Computed values

With HSE06 hybrid DFT, we obtain for a (101) film of Nb2Cu (about 8 Å thick, with Ni for the outermost Cu) a vacuum work function of 4.21 eV.
With WC, we obtain for a thin film exposing the (110) face of MnAu<sub>8</sub>Cu<sub>2</sub> (thickness: approx. 8 Å, indexing: ordered cell, substitution: Hg for outermost Au) a vacuum work function of 4.35 eV.
Calculations on the (010) surface plane of TaW<sub>3</sub> (Immm) (9.0-Å-thick slab) with r2SCAN meta-GGA yield a vacuum work function of 4.72 eV.
Calculations on the (110) surface of Fe3PtNi2 (P4/mmm) (5.5 Å film) with HSE06 hybrid DFT yield a vacuum work function of 4.61 eV.
Calculations on the (100) surface plane of Zr<sub>4</sub>TiIn<sub>3</sub> (I4/mmm) (4.3-Å-thick slab) with HSE03 yield a vacuum work function of 3.79 eV.
With DFT (PBEsol), we obtain for the (110) surface plane of MgRuGa (I4mm) (13.5-Å-thick slab) a vacuum work function of 4.25 eV.
With DFT-LDA, we obtain for the (010) surface of FeIr5 (Cm) (4.1 Å film) a vacuum work function of 4.77 eV.
With HSE06 hybrid DFT, we obtain for the (10-10) surface plane of Sc<sub>2</sub>SnN (P6<sub>3</sub>/mmc) (14.1-Å-thick slab) a vacuum work function of 3.30 eV.